compound	symmetry	functional	result
KPbCl3	Pm-3m	DFT-r2SCAN	ρ_calc 3.253 g cm⁻³; mean NN distance 3.057 Å; lattice parameter along the a axis 5.646 Å; average Cl-site bond length (2 nearest neighbors) 2.823 Å
NaCuAlS3	Imm2	DFT-PBE	ρ_calc 3.183 g cm⁻³; mean NN distance 2.336 Å; lattice parameter along the a axis 3.501 Å; cell parameter along the b axis 4.593 Å; c-axis length 13.61 Å; average Al-site bond length (7 nearest neighbors) 2.673 Å
PtFe5	Cmmm	DFT-PBE	ρ_calc 10.41 g cm⁻³; mean NN distance 2.478 Å; lattice parameter along the a axis 4.187 Å; cell parameter along the b axis 12.39 Å; c-axis length 2.918 Å; average Fe-site bond length (12 nearest neighbors) 2.657 Å
ordered Mg0.75Zn0.25S	R-3m	DFT-PBEsol	ρ_calc 3.260 g cm⁻³; mean NN distance 2.561 Å; lattice parameter along the a axis 3.636 Å; c-axis length 35.58 Å; average S-site bond length (6 nearest neighbors) 2.570 Å